Mo2SeS3, sheet, +2.4% uniaxial strain along a shortest lattice vector, other dimensions held
functional: HSE06@PBE
remark: doubtful
electron affinity χ: 3.57 eV